Calculated properties

SrCd2Sb2 in P-3m1, trigonal / r2SCAN+rVV10 / density 6.11 g/cm³ / energy above competing phases -60 meV/atom / cohesive energy 2.68 eV/atom
Pt2Al3 in P-3m1, trigonal, (01-11) slab / r2SCAN+rVV10 / work function 4.5 eV